{"compound": "SnGa₄Au₃Ba₂", "space_group": "P4̄m2", "method": "r²SCAN", "Ba 5d projected DOS at the Fermi level (states/eV per Ba atom)": 0.56, "Au 5d projected DOS at the Fermi level (states/eV per Au atom)": 0.099, "Ga 4s projected DOS at the Fermi level (states/eV per Ga atom)": 0.070, "Ga 4p projected DOS at the Fermi level (states/eV per Ga atom)": 0.52, "Sn 5s projected DOS at the Fermi level (states/eV per Sn atom)": 0.064, "Sn 5p projected DOS at the Fermi level (states/eV per Sn atom)": 0.31}
{"compound": "Pt₂Ir₃Rh₂", "space_group": "Cmmm", "method": "r²SCAN", "Rh 4d projected DOS at the Fermi level (states/eV per Rh atom)": 1.47, "Ir 5d projected DOS at the Fermi level (states/eV per Ir atom)": 0.99, "Pt 5d projected DOS at the Fermi level (states/eV per Pt atom)": 0.82}
{"compound": "Y₈Ge₅S", "space_group": "I4̄", "method": "r²SCAN", "Y 4d projected DOS at the Fermi level (states/eV per Y atom)": 0.83, "Ge 4s projected DOS at the Fermi level (states/eV per Ge atom)": 0.006, "Ge 4p projected DOS at the Fermi level (states/eV per Ge atom)": 0.092, "S 3p projected DOS at the Fermi level (states/eV per S atom)": 0.047}
{"compound": "Pt7Sn3", "space_group": "C2/m", "method": "r²SCAN", "Pt 5d projected DOS at the Fermi level (states/eV per Pt atom)": 0.23, "Sn 5s projected DOS at the Fermi level (states/eV per Sn atom)": 0.060, "Sn 5p projected DOS at the Fermi level (states/eV per Sn atom)": 0.12}